Crystal  Space group  System  Theory  Remark  Result
a-Co₀.₆₄Nb₀.₁₄P₀.₂₂  -  -  r2SCAN meta-GGA  a learned potential made the glass; the density missed its lab check  mean coordination by solid-angle shells 12.010; mean bond length by solid-angle shells 2.551 Å
intermetallic CaHfZrIr₂  I-4m2, No. 119  193Ir Mössbauer spectroscopy  r2SCAN meta-GGA  -  quadrupole splitting (Ir) -4.04 mm/s; field gradient Vzz (Ir) -26.2 ×10²¹ V/m²; field gradient's asymmetry (Ir) 0.11